Simulation summary

When ordered Si$_{1.5}$Ge$_{1.5}$N$_4$ (C2) is calculated with PBE, the CBM effective mass is 0.37 m0.
When Si-site Ag (AgSi) (site 2 of 2) in ordered Ge$_{0.25}$Si$_{0.75}$O$_2$ (Cmmm) (1 in 6) is calculated with PBE, the lattice constant a is 6.156 Å, the unit-cell parameter b is 6.292 Å, the c is 5.563 Å, the average distance from the dopant site to its 6 nearest neighbors is 2.012 Å and the atomic volume change ΔΩ/Ω$_0$ is 7.001 %.